* single Ru adatom on Pt-substituted Cu(111) (Pt in 1/4 of the top layer): transition-state theory on RPBE with r2SCAN+rVV10's prefactor (remark: not checked against measurements; the added element's arrangement is assumed) rate per path of hopping in the easiest direction (25 °C) 2.4e+08 s⁻¹, rate per path of hopping in the easiest direction (100 °C) 1.5e+09 s⁻¹, rate per path of hopping in the easiest direction (250 °C) 1.2e+10 s⁻¹, rate per path of hopping in the easiest direction (400 °C) 3.7e+10 s⁻¹
* single Ru adatom on Si-substituted Mo(110) (Si in 1/4 of the top layer): transition-state theory on RPBE with r2SCAN+rVV10's prefactor (remark: not checked against measurements; the added element's arrangement is assumed) rate per path of hopping in the easiest direction (25 °C) 0.0054 s⁻¹, rate per path of hopping in the easiest direction (100 °C) 5.0 s⁻¹, rate per path of hopping in the easiest direction (250 °C) 12000 s⁻¹, rate per path of hopping in the easiest direction (400 °C) 900000 s⁻¹
* a single Cr adatom on bare θ-TaN(0001), ending in Ta: transition-state theory on rev-vdW-DF2 (remark: the same calculation in r2SCAN+rVV10 missed its lab check on barriers) rate per path of hopping in the easiest direction (25 °C) 2e+10 s⁻¹, rate per path of hopping in the easiest direction (100 °C) 5e+10 s⁻¹
* single Co adatom on one layer of pseudomorphic Al on Ru(0001): transition-state theory on r2SCAN+rVV10 (remark: not checked against measurements; functionals disagree on its spin; the added element's arrangement is assumed) rate per path of hopping in the easiest direction (25 °C) 2.2e+08 s⁻¹, rate per path of hopping in the easiest direction (100 °C) 1.6e+09 s⁻¹, rate per path of hopping in the easiest direction (250 °C) 1.5e+10 s⁻¹, rate per path of hopping in the easiest direction (400 °C) 5.2e+10 s⁻¹
* single Mo adatom on Au-substituted Ta(110) (Au in 1/4 of the top layer): transition-state theory on RPBE with r2SCAN+rVV10's prefactor (remark: not checked against measurements; the added element's arrangement is assumed) rate per path of hopping in the easiest direction (25 °C) 8.7e-09 s⁻¹, rate per path of hopping in the easiest direction (100 °C) 0.00014 s⁻¹, rate per path of hopping in the easiest direction (250 °C) 8.1 s⁻¹, rate per path of hopping in the easiest direction (400 °C) 3600 s⁻¹
* Ni monomer on W(110): transition-state theory on r2SCAN+rVV10 (remark: this method missed its lab check on barriers) rate per path of hopping in the easiest direction (25 °C) 4600 s⁻¹, rate per path of hopping in the easiest direction (100 °C) 220000 s⁻¹, rate per path of hopping in the easiest direction (250 °C) 1.7e+07 s⁻¹, rate per path of hopping in the easiest direction (400 °C) 2e+08 s⁻¹
* single Co adatom on Co(0001) at +3% biaxial strain: transition-state theory on r2SCAN+rVV10 with RPBE's prefactor (remark: not checked against measurements; only a scale, as the barrier is under 3 kT) rate per path of hopping in the easiest direction (25 °C) 3.1e+11 s⁻¹, rate per path of hopping in the easiest direction (100 °C) 4.8e+11 s⁻¹, rate per path of hopping in the easiest direction (250 °C) 7.9e+11 s⁻¹, rate per path of hopping in the easiest direction (400 °C) 1e+12 s⁻¹
* isolated H adatom on clean β-Si3N4(0001): transition-state theory on rev-vdW-DF2 with r2SCAN+rVV10's prefactor (remark: the same calculation in r2SCAN+rVV10 missed its lab check on barriers; the surface is metastable, as it has a lower form) rate per path of hopping in the easiest direction (25 °C) 3.7e-22 s⁻¹, rate per path of hopping in the easiest direction (100 °C) 3.3e-15 s⁻¹, rate per path of hopping in the easiest direction (250 °C) 3e-07 s⁻¹, rate per path of hopping in the easiest direction (400 °C) 0.0079 s⁻¹